{"compound": "bare silicon (100) with p(2×2) dimer buckling", "system": "one impact of a neutral 75 eV Ar atom, polar angle 0°, aim offset 0.1 Å from the middle of the largest open gap between the top atoms, incoming line 2.00 Å from Si (1.4 Å below top) and 0.10 Å from Si (2.7 Å below top), 0 K substrate, depths below the host's highest atom, negative above it", "method": "r2SCAN molecular dynamics", "remark": "one trajectory, not a mean", "kinetic energy of the slab (at 665.4 fs) [eV]": 2.78}